DFT results

1. tetragonal Ti₂CN (P4/mmm, tetragonal): DFT-PBEsol density of states within about 0.4 eV of the Fermi energy 0.301 states/eV per atom
2. rhombohedral CdInAlO₄ (R3m, rhombohedral): DFT-PBEsol (remark: doubtful) ⟨ε∞⟩ 4.792, polarization-averaged long-wavelength refractive index 2.189
3. PdNiIn3 (P3m1): PET-OMat-S (machine-learned potential) C44 41.98 GPa
4. Ga₅As₂Sb₃, thin film exposing the (100) face, approximately 8 Å thick, {110} in cubic notation, with phosphorus replacing the outermost arsenic: DFT (LDA) electron affinity 4.21 eV
5. AlSb, thin film exposing the (112̄0) face, ≈11 Å thick, Sb → As substitution at the outermost Sb sites: DFT-PBEsol mean distance to the closest neighbouring atom 2.531 angstrom, vertical distance between the top and bottom atoms 8.535 angstrom, dNN between a substituted site and the rest of the film 2.425 angstrom
6. Cu4Cd2Sn2Te7S (Cm): DFT-PBEsol formation energy referenced to the I4̄2m phases of Cu₂CdSnTe₄ and Cu₂CdSnS₄ 13.31 meV per atom
7. monoclinic CsH₂PO₄ (P2₁/m, monoclinic), neutral hydrogen vacancy defect (Vac_H) (1-fold site), 32 atoms per supercell: DFT-PBEsol avg. 1NN radial relaxation around the defect (+ outward, − inward) 0.137 angstrom, largest displacement of a host atom 0.226 angstrom
8. ScGaN2 (Pmn21), (100) surface, 10.0 Å film: DFT-PBEsol surface energy 1.42 J m⁻²
9. rhombohedral LiBiO₃ (R3̄, rhombohedral): PBEsol+D3(BJ) (remark: doubtful: it includes the strain energy of another functional's geometry) formation energy -1.33 eV atom⁻¹
10. TaNbC2 (P3m1), neutral Ta vacancy, 36-atom cell: DFT-PBE density of states within about 0.4 eV of the Fermi energy 0.431 states/eV per atom
11. YSc2AlN4 (R3m), neutral O interstitial, 32-atom cell, from the pure elements: vdW-DF2 (remark: doubtful: it includes the strain energy of another functional's geometry) E_form 0.88 eV
12. trigonal Mn₂SSe (P3m1, trigonal), (112̄0) face, thickness t = 4.0 Å: PET-OMat-S (machine-learned potential) (remark: not the ground state) surface energy 0.35 J m⁻²
13. rock-salt AlAs (Fm-3m), (001) surface, 7.9 Å film: DFT-PBEsol density of states within about 0.2 eV of the Fermi energy 0.536 states/eV per atom
14. trigonal TaMoSe₃Te (P3m1, trigonal), antimony substitutional on tellurium (Sb_Te), 1 out of 4: PBE+D3(BJ) substitution energy 0.48 eV
15. matteuccite (NaH₃SO₅): DFT-PBEsol Hill shear modulus 12.67 GPa, E_VRH 32.60 GPa, polycrystalline Poisson's ratio ν (Hill average) 0.286, longitudinal wave velocity of the polycrystalline aggregate 4.460 km/s, transverse elastic wave velocity in the polycrystal 2.441 km/s, Debye temperature ΘD from the average sound velocity 366.8 K
16. rhombohedral InGa₂AlSb₄ (R3m, rhombohedral), (112̄0) face, thickness t = 11.0 Å: r²SCAN+rVV10 VBM depth below vacuum 4.84 eV